Simulation summary

Compound, Symmetry, Case, Theory, Electron work function [eV], observed
NiSi, Pmmn, "(010) surface, slab thickness = 4.9 Å", AM05, 4.44, NiSi (Pnma): work function = 4.84 eV